Compound, Symmetry, System, Functional, Result
Ge₄SSeTe₂, -, 2D form, rev-vdW-DF2, lattice constant a 4.046 Å; lattice constant b 8.564 Å; mean distance to the nearest neighbour 2.609 Å; height between the outermost atoms 8.602 Å; shortest distance from Te to its first shell of neighbours 2.765 Å; longest distance from Te to its first shell of neighbours 2.818 Å
CoCuInSb, Pmn2₁, +2.4% biaxial strain in the (001) plane, DFT (PBE), lattice constant a 4.084 Å; lattice constant b 5.224 Å; lattice constant c 6.966 Å; density 8.024 g/cm³; mean distance to the nearest neighbour 2.581 Å; shortest distance from Sb to its first shell of neighbours 2.596 Å